First-principles data

An ordered monolayer of the thiol C6H6S (R-SH → RS* + ½ H2, R = phenyl) on bare Re(0001) (4.36 molecules per nm², 2 per cell) was studied in optB88-vdW on rev-vdW-DF2 geometries (remark: this kind of calculation missed its lab check; such changes were mostly too negative; noisy by about 0.05 eV), where its ΔΦ equals -1.65 eV. a single Zn adatom on α-cristobalite SiO2(101) with 2.4 OSiMe3 and 2.4 OH per nm² (no chemical reaction with the support) was studied in r2SCAN+rVV10 (remark: this method missed its lab check; an atom lies within the surface), where its E_bind vs. free atom (> 0 if bound) equals 0.23 eV. Within HSE06-D3(BJ)//r2SCAN+rVV10, the ligand transfer F* + SOCl2 → Cl* + SOFCl, which hands Cl to a top Mg atom (originally bonded to 5 F) on MgF2 (110) surface (surface unit cell of 1.58 nm²) (remark: not checked against measurements; the product has a lower form) is found to have a reaction energy at infinite separation of both reactants and products of 1.03 eV and an energy change on desorption of the gaseous product of 1.03 eV. Within PBE0-D3(BJ)//ωB97X-D3(BJ), the gas-phase dissociative ionization e⁻ + Fe(chd)(CO)3 → Fe(CO)3 + chd⁺ + 2 e⁻ (chd: 1,3-cyclohexadiene) (remark: not checked against measurements; the double hybrid and the other functionals disagree) is found to have a thermodynamic threshold (T = 0 K) of 10.13 eV. An O atom (bonded to 1 In, 1 Ga and 1 Zn; 3.00 Å from the defect) at an O vacancy with one H 3.4 Å away (charge -1; as H on metal; the missing O was bonded to 2 Ga and 2 Zn; the metals nearest to the vacant site are Zn at 1.3 Å, Zn at 1.6 Å, Ga at 2.3 Å, In at 2.8 Å and Ga at 3.2 Å) in amorphous InGaZnO4 cooled from the melt at 3 K/ps was studied in LAK on r2SCAN geometries (remark: such values missed their lab check; a learned potential made the glass; it may ionize in a larger cell; metals trap two of the electrons, and in HSE06 such forms are almost never as stable as charge +1), where its electric quadrupole coupling constant C_Q of the O-17 nucleus equals 4.94 MHz. the dissociation of adsorbed MoF5 into adsorbed MoF4 and adsorbed F on the Si-terminated (110) surface of Mo3Si precovered with 14.8 F per nm² (1.35 nm² surface supercell) was studied in rev-vdW-DF2 (remark: this method missed its lab check on clean surfaces' barriers; the layer has a lower arrangement that the search missed; the surface itself rearranges; the layer rearranges into a higher form than its reference, and a lower one may exist; may include a further rebuilding of the surface; only an estimate, as no saddle converged; it binds differently on the clean surface), where its ΔEa,app (covered − clean), with gas-phase reference states equals 3.58 eV. Hf0.5Zr0.5O2, polar orthorhombic Pca21 structure, O sublattice 1.56% vacant with no charge compensation ((111) film, -2% biaxial strain, Hf16Zr16O63 SQS cell, homogeneous polarization switching via Pbcm with O crossing the cation planes) was studied in r2SCAN+rVV10 (remark: this method missed its lab check; real films switch at far lower fields), where its intrinsic coercive field from max. dE/dP along the path, forward switching equals 14.0 MV/cm and its intrinsic coercive field from the maximum slope of the switching path, backward equals 13.8 MV/cm. The Co-B pair (Co on Cu's site and interstitial B) in Cu (Fm-3m) (108-site supercell, 3.06 Å apart, sharing 3 host neighbours, B beside 6 Cu) was studied in DFT (r2SCAN) (remark: not checked against measurements; the lone B has another site of nearly the same energy; a lower filling of the d orbitals may be missing), where its binding energy of the complex (positive if association is favoured) equals -0.001 eV. Within PBE0-D3(BJ)/SMD//B3LYP-D4 with no outer waters, the aqueous conversion of [Ce(C3H6NO2)(H2O)6]²⁺ (distorted dodecahedral, doublet, ligand bound by 2 carboxyl O) to [Ce(C3H6NO2)(H2O)6]²⁺ (capped trigonal prismatic, doublet, ligand bound by 1 carboxyl O) (ligand, in any protonation state: β-alaninate) (remark: not checked against measurements) is found to have a standard-state Gibbs free energy change (25 °C) of 0.8 kJ/mol. Within LAK on r2SCAN geometries, an H atom (of a hydroxyl; nearest O at 0.980 and 1.83 Å; its O has Zn at 2.00 Å (which has 4 O), In at 2.26 Å (5 O), In at 2.34 Å (6 O)) at interstitial H (charge -1; as a hydroxyl; nearest metals In at 2.4 Å, Zn at 2.4 Å, In at 2.5 Å, Ga at 2.6 Å and In at 3.1 Å) in non-crystalline In–Ga–Zn oxide with [In]:[Ga]:[Zn] = 3:2:1 (remark: such values missed their lab check, which had only other elements; a learned potential made the glass; metals trap two of the electrons, and in HSE06 such forms are almost never as stable as charge +1) is found to have a NQCC C_Q for ²H of 0.247 MHz and a quadrupole asymmetry parameter η of 0.04. An In atom (bonded to 6 O at 2.14 to 2.52 Å) in non-crystalline In–Ga–Zn oxide with [In]:[Ga]:[Zn] = 1:1:4 (no defects, quench #6) was studied in LAK on r2SCAN geometries (remark: such values missed their lab check, which had only other elements; a learned potential made the glass), where its ¹¹⁵In quadrupolar coupling constant C_Q equals 190 MHz. atomic N adsorbed on Ru/Si-terminated CsCl-type RuSi(110) precovered with 14.4 Si per nm² (0.97 nm² surface supercell) was studied in rev-vdW-DF2 (remark: this method missed its lab check on clean surfaces; the surface itself rearranges), where its formation energy relative to NH3(g) and H2(g) equals -0.32 eV and its coverage-induced change in adsorption energy from the clean surface (positive if weaker) equals -1.05 eV.